Simulation summary

monoclinic strontium ruthenium gallium carbide (Sr2Ru2Ga2C) (C2/m) by r²SCAN → ⟨q_Bader⟩(Sr) 1.40 e, ⟨q_Bader⟩(Ru) -0.54 e, ⟨q_Bader⟩(Ga) -0.37 e, ⟨q_Bader⟩(C) -0.98 e
rhombohedral barium yttrium scandium telluride (Ba3Y3ScTe8) (R-3m) by r2SCAN+rVV10 → ⟨q_Bader⟩(Ba) 1.31 e, ⟨q_Bader⟩(Y) 1.80 e, ⟨q_Bader⟩(Sc) 1.69 e, ⟨q_Bader⟩(Te) -1.38 e
orthorhombic intermetallic Ti3Ni2Pd3 (Immm) by r²SCAN → ⟨q_Bader⟩(Ti) 1.39 e, ⟨q_Bader⟩(Ni) -0.47 e, ⟨q_Bader⟩(Pd) -1.08 e
orthorhombic intermetallic Sc11Pt4Ga9 (Cmmm) by r²SCAN → ⟨q_Bader⟩(Sc) 1.49 e, ⟨q_Bader⟩(Pt) -1.87 e, ⟨q_Bader⟩(Ga) -1.00 e
orthorhombic yttrium silver fluoride (YAgF4) (Pnma) by r²SCAN → ⟨q_Bader⟩(Ag) 0.79 e, ⟨q_Bader⟩(Y) 2.40 e, ⟨q_Bader⟩(F) -0.80 e
monoclinic platinum gallium boride (Pt3GaB) (P21/m) by r²SCAN → ⟨q_Bader⟩(Pt) -0.43 e, ⟨q_Bader⟩(Ga) 0.84 e, ⟨q_Bader⟩(B) 0.44 e
triclinic C12H11NO3 (P-1) by r2SCAN+rVV10 → ⟨q_Bader⟩(C) 0.30 e, ⟨q_Bader⟩(H) 0.12 e, ⟨q_Bader⟩(O) -1.21 e, ⟨q_Bader⟩(N) -1.30 e
cubic intermetallic TaRuOsAl (F-43m) by r²SCAN → ⟨q_Bader⟩(Ta) 1.50 e, ⟨q_Bader⟩(Ru) -1.33 e, ⟨q_Bader⟩(Os) -2.23 e, ⟨q_Bader⟩(Al) 2.05 e
rhombohedral lanthanum silver selenide (LaAg3Se3) (R-3) by r2SCAN+rVV10 → ⟨q_Bader⟩(Ag) 0.27 e, ⟨q_Bader⟩(La) 1.79 e, ⟨q_Bader⟩(Se) -0.87 e
tetragonal intermetallic Hf4Co3Al16 (P4/mmm) by r²SCAN → ⟨q_Bader⟩(Hf) 1.02 e, ⟨q_Bader⟩(Co) -3.78 e, ⟨q_Bader⟩(Al) 0.45 e
tetragonal intermetallic Ba2Pd4Zn3In (P-4m2) by r²SCAN → ⟨q_Bader⟩(Ba) 1.27 e, ⟨q_Bader⟩(Pd) -0.81 e, ⟨q_Bader⟩(Zn) 0.13 e, ⟨q_Bader⟩(In) 0.30 e
orthorhombic intermetallic MgZrSn (Pnma) by r²SCAN → ⟨q_Bader⟩(Mg) 1.51 e, ⟨q_Bader⟩(Zr) 1.06 e, ⟨q_Bader⟩(Sn) -2.56 e
beta-B6O by r²SCAN → ⟨q_Bader⟩(B) 0.28 e, ⟨q_Bader⟩(O) -1.65 e
tetragonal intermetallic BaAgIn2Pb (I4mm) by r²SCAN → ⟨q_Bader⟩(Ba) 1.28 e, ⟨q_Bader⟩(Ag) -0.59 e, ⟨q_Bader⟩(In) 0.01 e, ⟨q_Bader⟩(Pb) -0.72 e
monoclinic lithium titanium vanadium oxide (LiTiVO5) (C2/c) by r²SCAN → ⟨q_Bader⟩(Li) 0.93 e, ⟨q_Bader⟩(Ti) 2.39 e, ⟨q_Bader⟩(V) 2.29 e, ⟨q_Bader⟩(O) -1.12 e
Na2Te2O5 (C2/c) by r²SCAN → ⟨q_Bader⟩(Na) 0.89 e, ⟨q_Bader⟩(Te) 2.30 e, ⟨q_Bader⟩(O) -1.28 e